Calculated properties

formula, space group, system, method, result
Ag2 Ge1 Te4 Zn1, No. 121, "Br atom occupying a Te lattice site (Br(Te)), substitution level 1/16", hybrid DFT (HSE06), DOS within ~0.4 eV of EF 0.225 states/eV per atom
Al1 Co1 Cr2 Y2, No. 12, -, PBEsol+DMFT, largest screened d-shell local moment in the paramagnetic phase 1.194 Bohr magnetons; largest instantaneous d-shell magnetic moment 2.426 Bohr magnetons; effective mass enhancement 1.851
Bi1 O2 Sc2 (101), No. 139, slab thickness = 10.5 Å, DFT-PBEsol, surface energy per unit area 1.0 J m⁻²
Ge2 Mn1 (101), No. 140, slab thickness = 13.2 Å, MS0, DOS within ~0.2 eV of EF 0.492 states/eV per atom; DOS spin polarization near EF -9.89 %; largest local spin magnetic moment μ_spin 3.387 Bohr magnetons